SCAN predicts that a Cl atom occupying a Se lattice site (Cl_Se) (next to 3 Be and 1 Cd) in orthorhombic Be2CdSe3 (Fdd2) (1 in 12) has a calculated widest gap in the density of states around EF of 1.847 eV and a calculated HOMO-LUMO gap of 0.000 eV.
r2SCAN+D3(BJ) gives a neutral S-on-Se antisite (S_Se) (site 2 of 9) in rhombohedral Ta4MoSSe9 (R3m) (45-atom cell) an average outward breathing displacement of the defect's nearest neighbours of -0.042 Å and a largest displacement of a host atom of 0.046 Å.